Simulation summary

With DFT-HSE06, we obtain for the F–H complex (F(O)–H(i)) in quartz-type GeO2 (charge +1, spin 1/2, about C1 symmetry, nucleus: Ge with 3 O at 1.76 to 1.94 Å, part of the defect and with the most spin) (remark: this charge is never the stable one; the isotropic part lacks core polarization) a ⁷³Ge A-tensor principal component with the smallest absolute value of -846 MHz, an intermediate-magnitude principal value of the ⁷³Ge hyperfine tensor of -847 MHz and a principal component of A(⁷³Ge) with the largest absolute value of -897 MHz.